Simulation summary

| crystal | system | functional | remark | reaction energy of filling the O vacancy (negative if favourable) (from ½F2, charge 0 when empty and +1 when filled, Fermi level at the conduction band minimum) [eV] | reaction energy of filling the O vacancy (negative if favourable) (from ½F2, charge +2 when empty and +1 when filled, Fermi level at the conduction band minimum) [eV] |
|---|---|---|---|---|---|
| substitutional F at the O site in low-density amorphous InGaZnO4 (ρ = 5.53 g/cm³) | O site coordinated by two Zn (2.07, 2.17 Å) and two In (2.09, 2.15 Å) in the pristine host | r²SCAN | a learned potential made the glass; not checked against measurements; one site in one model | -4.56 | -4.28 |